Calculated properties

At the PET-OMat-S (machine-learned potential) level, Rb2ZnCl4 in I4/mmm (remark: without LO-TO splitting) shows an ω_max(Γ) of 207 1/cm.

According to SevenNet-0 (machine-learned potential), Au1 Li1 P2 in C2/m (remark: without LO-TO splitting) has an ω_max(Γ) of 385 1/cm.

At the HSE12 level, Mg1 Pt2 Si2 in C2/m (remark: without LO-TO splitting) shows an ω_max(Γ) of 438 1/cm.

At the MACE-MPA-0 (machine-learned potential) level, Al4 Cu4 Mo3 V1 in I4mm (at 16 gigapascals) (remark: without LO-TO splitting) shows an ω_max(Γ) of 363 1/cm.

At the PBEsol level, Ba2 Se1 Te1 in P4/mmm (remark: without LO-TO splitting) shows an ω_max(Γ) of 123 1/cm.

At the PBEsol level, Mg2Zn3Se4Te in R3m (-1.2% uniaxial strain along [1-100]) (remark: without LO-TO splitting) shows an ω_max(Γ) of 336 1/cm.

According to vdW-DF3-opt1, Mg2C in Fm-3m (+3% biaxial strain in the (001) plane) (remark: without LO-TO splitting) has an ω_max(Γ) of 379 1/cm.

At the PBEsol level, MoNbPd4 in Pmmm (remark: without LO-TO splitting) shows an ω_max(Γ) of 221 1/cm.

At the r2SCAN+D3(BJ)-ATM level, Y2AlN3 in Immm (+1.6% biaxial strain in the (010) plane) (remark: without LO-TO splitting) shows an ω_max(Γ) of 575 1/cm.

At the r2SCAN level, InAl5AsSb5 in P3m1 (+3% biaxial strain in the (11-20) plane) (remark: without LO-TO splitting) shows an ω_max(Γ) of 338 1/cm.

At the SevenNet-l3i5 (machine-learned potential) level, Al3 As3 Ga1 Sb1 in Cm (-1% (100) biaxial strain) (remark: without LO-TO splitting) shows an ω_max(Γ) of 336 1/cm.

At the PBEsol level, NaBiF6 in P312 (remark: without LO-TO splitting) shows an ω_max(Γ) of 542 1/cm.

According to rVV10, Bi2 O1 S2 in P4/nmm ((001) in-plane biaxial strain of +3%, no out-of-plane cell relaxation) (remark: without LO-TO splitting) has an ω_max(Γ) of 419 1/cm.

According to r2SCAN, Ac1 N4 P1 Zn2 in I-42m (+2.25% (100) biaxial strain) (remark: without LO-TO splitting) has an ω_max(Γ) of 840 1/cm.

At the WC level, In2 Sc1 Zn1 in P4/mmm (remark: without LO-TO splitting) shows an ω_max(Γ) of 241 1/cm.

At the PBEsol level, Hf2 O8 Ti1 Zr1 in Cmm2 ((001) in-plane biaxial strain of +2.4%, no out-of-plane cell relaxation) (remark: without LO-TO splitting) shows an ω_max(Γ) of 731 1/cm.